| crystal | space group | case | functional | cleavage energy [J/m²] |
|---|---|---|---|---|
| tetragonal V2Se | P4/nmm | sheet, 2 layers | rVV10 | 0.57 |
| monoclinic MnGeSe4 | P2/m | sheet, 1 layer | r2SCAN+rVV10 | 0.29 |
| Hf3Te2 | I4/mmm | sheet, 2 layers | r2SCAN+rVV10 | 0.47 |
| GaSe2 | P-1 | sheet, 4 layers | rVV10 | 0.40 |
| monoclinic MgSc2Br6 | C2/m | sheet, 2 layers | r2SCAN+D3(BJ) | 0.24 |
| trigonal NiSe | P-3m1 | sheet, 1 layer | r2SCAN+rVV10 | 0.38 |
| monoclinic ordered W0.5Mo0.5S0.5Se1.5 | Pm | sheet, 1 layer | PET-OMAD-S+D3(BJ) (machine-learned potential) | 0.88 |
| monoclinic ZrSn4S10 | C2/m | sheet, 1 layer | r2SCAN+D3(BJ)-ATM | 0.23 |
| monoclinic ordered WS1.5Te0.5 | C2/m | sheet, 3 layers | rVV10 | 0.49 |
| monoclinic ordered Hf0.5Zr0.5S1.25Te0.75 | Pm | sheet, 2 layers | r2SCAN+D3(BJ) | 0.33 |
| orthorhombic HgSe | Pnma | sheet, 2 layers | r2SCAN+D3(BJ) | 0.48 |
| orthorhombic AgC4N3 | Ima2 | sheet, 2 layers | PET-OMat-S+D3(BJ) (machine-learned potential) | 0.24 |
| Pd5SnTe2 | I4/mmm | sheet, 1 layer | rVV10 | 0.65 |
| monoclinic NbCrS5 | P21/m | sheet, 1 layer | r2SCAN+rVV10 | 0.43 |
| monoclinic ordered Hf0.5Zr0.5STe | P2/m | sheet, 2 layers | r2SCAN+D3(BJ)-ATM | 0.29 |
| monoclinic ordered ZrS1.5Se0.5 | C2/m | sheet, 1 layer | r2SCAN+rVV10 | 0.26 |
| rhombohedral Zr3TaS8 | R-3m | sheet, 1 layer | r2SCAN+D3(BJ)-ATM | 0.27 |
| monoclinic MoReS4 | Pm | sheet, 1 layer | rVV10 | 0.47 |
| Mo3S2Se3Te | Cm | sheet, 2 layers | r2SCAN+D3(BJ) | 0.51 |
| hexagonal BiSeBr | P63mc | sheet, 4 layers | PET-MAD-S 1.6+D3(BJ) (machine-learned potential) | 0.29 |
| orthorhombic ZrF4 | Ccce | sheet, 3 layers | PET-OMat-S+D3(BJ) (machine-learned potential) | 0.26 |
| BiSb3S3Te3 | Pm | sheet, 2 layers | r2SCAN+D3(BJ) | 0.29 |
| triclinic HgTeCl | P-1 | sheet, 4 layers | rVV10 | 0.46 |
| Zr2NbTe6 | C2/m | sheet, 1 layer | vdW-DF2 | 0.25 |
| Td-WTe2 | - | sheet, 1 layer | rVV10 | 0.43 |
| triclinic LiInI4O12 | P-1 | sheet, 1 layer | r2SCAN+D3(BJ)-ATM | 0.53 |
| tetragonal SrBiSe2F | P4/nmm | sheet, 1 layer | HSE06+D3 | 0.45 |
| monoclinic ZrSn2S2Se4 | C2/m | sheet, 1 layer | rVV10 | 0.36 |
| monoclinic TaW4S8Se2 | Cm | sheet, 1 layer | r2SCAN+D3(BJ) | 0.47 |
| orthorhombic TaO2I | Cmcm | sheet, 1 layer | r2SCAN+D3(BJ) | 0.26 |
| tetragonal CaHI | P4/nmm | sheet, 3 layers | r2SCAN+D3(BJ) | 0.25 |
| NbMo3S8 | Cm | sheet, 1 layer | rVV10 | 0.50 |